1. cubic ordered Sc₀.₂₅In₀.₇₅N [Pm3̄m], +2.4% uniaxial strain along [111]: LDA V/N 12 A^3/atom
2. monoclinic NiAuIn₂ [C2/m]: LDA (remark: doubtful: it includes the strain energy of another functional's geometry) formation energy from the elements -0.2 eV/atom
3. tetragonal NaSr₂LaTi₄O₁₂ [P4̄2m], +1.6% biaxial strain in the (001) plane: r2SCAN+D3(BJ) V/N 12 A^3/atom
4. monoclinic ordered GeS₀.₂₅Te₀.₇₅ [Pm]: LDA (remark: doubtful: it includes the strain energy of another functional's geometry) formation energy from the elements -0.1 eV/atom